First-principles data

optB86b-vdW run on HfRh3 (Pm-3m), (111) surface, 4.5 Å film finished: computed band gap = 0.00 eV [lab value: bulk HfRh3 (Cu3Au type, Pm-3m): band gap = 0 eV (a metal, no gap)]
WC run on vacancy-ordered double perovskite Rb2SnBr6 (Fm-3m), (111) surface, 18.4 Å film finished: ionisation energy = 6.19 eV